Computed values

| Crystal | Method | Remark | Refractive index at 1550 nm |
|---|---|---|---|
| a-Te-Ga-Ge (26 at.% Ga and 12 at.% Ge, balance Te) | r2SCAN with HSE06's shift | a learned potential made the glass | 3.658 |
| a-Se-Ge-As-Sb (28 at.% Ge, 22 at.% As and 5 at.% Sb, balance Se) | r2SCAN with HSE06's shift | a learned potential made the glass | 3.213 |
| a-Ge-S-As-Sn (31 at.% S, 13 at.% As and 6 at.% Sn, balance Ge) | r2SCAN with HSE06's shift | a learned potential made the glass | 4.169 |
| amorphous As26Te50Se24 | r2SCAN with HSE06's shift | a learned potential made the glass | 3.972 |
| amorphous Ag24Ge24S52 | r2SCAN with HSE06's shift | a learned potential made the glass | 2.553 |
| a-S-Ge-Te (27 at.% Ge and 23 at.% Te, balance S) | r2SCAN with HSE06's shift | a learned potential made the glass | 2.472 |
| a-S-Si (37 at.% Si, balance S) | r2SCAN with HSE06's shift | a learned potential made the glass | 1.877 |
| a-Se-Te-Ge (34 at.% Te and 16 at.% Ge, balance Se) | r2SCAN with HSE06's shift | a learned potential made the glass | 3.224 |
| a-Se-Te-Ge-Sb (39 at.% Te, 11 at.% Ge and 11 at.% Sb, balance Se) | r2SCAN with HSE06's shift | a learned potential made the glass | 3.717 |
| a-Te-Ge-As-Se (30 at.% Ge, 26 at.% As and 5 at.% Se, balance Te) | r2SCAN with HSE06's shift | a learned potential made the glass | 4.470 |
| amorphous Ga27Ge5Se68 | r2SCAN with HSE06's shift | a learned potential made the glass | 2.570 |
| amorphous Ge34Sb19Te47 | r2SCAN with HSE06's shift | a learned potential made the glass | 4.975 |
| a-InGeSe3 | r2SCAN with HSE06's shift | a learned potential made the glass | 2.858 |
| amorphous Ag5Se55Te40 | r2SCAN with HSE06's shift | a learned potential made the glass | 4.081 |
| a-S-Se-P (35 at.% Se and 5 at.% P, balance S) | r2SCAN with HSE06's shift | a learned potential made the glass | 2.268 |
| a-S-Ga-Si-Se (25 at.% Ga, 25 at.% Si and 22 at.% Se, balance S) | r2SCAN with HSE06's shift | a learned potential made the glass | 2.590 |
| a-Sb-Te-As (35 at.% Te and 15 at.% As, balance Sb) | r2SCAN with HSE06's shift | a learned potential made the glass | 5.405 |
| a-Se-S-Ge (28 at.% S and 14 at.% Ge, balance Se) | r2SCAN with HSE06's shift | a learned potential made the glass | 2.355 |
| a-Se-As (31 at.% As, balance Se) | r2SCAN with HSE06's shift | a learned potential made the glass | 2.814 |
| amorphous Ge13Se55Te32 | r2SCAN with HSE06's shift | a learned potential made the glass | 3.224 |
| a-Ge-Te-S (36 at.% Te and 14 at.% S, balance Ge) | r2SCAN with HSE06's shift | a learned potential made the glass | 4.440 |
| a-Te-S-Si (35 at.% S and 15 at.% Si, balance Te) | r2SCAN with HSE06's shift | a learned potential made the glass | 3.567 |
| a-Te-Si-S (26 at.% Si and 24 at.% S, balance Te) | r2SCAN with HSE06's shift | a learned potential made the glass | 2.699 |
| a-Se-Sb-Te-S (40 at.% Sb, 10 at.% Te and 5 at.% S, balance Se) | r2SCAN with HSE06's shift | a learned potential made the glass | 3.518 |
| a-Se-S-As (33 at.% S and 26 at.% As, balance Se) | r2SCAN with HSE06's shift | a learned potential made the glass | 2.590 |
| a-Te-Si-Sb (21 at.% Si and 15 at.% Sb, balance Te) | r2SCAN with HSE06's shift | a learned potential made the glass | 3.422 |
| a-Se-S-P (40 at.% S and 5 at.% P, balance Se) | r2SCAN with HSE06's shift | a learned potential made the glass | 2.360 |
| a-Te-Se-Si-Ge (35 at.% Se, 15 at.% Si and 5 at.% Ge, balance Te) | r2SCAN with HSE06's shift | a learned potential made the glass | 3.109 |
| a-Se-As-S (15 at.% As and 12 at.% S, balance Se) | r2SCAN with HSE06's shift | a learned potential made the glass | 2.671 |
| amorphous As13Te56S31 | r2SCAN with HSE06's shift | a learned potential made the glass | 4.191 |
| a-S-Te-Ge-Se (32 at.% Te, 18 at.% Ge and 18 at.% Se, balance S) | r2SCAN with HSE06's shift | a learned potential made the glass | 2.922 |
| a-Se-S-Si (35 at.% S and 15 at.% Si, balance Se) | r2SCAN with HSE06's shift | a learned potential made the glass | 2.161 |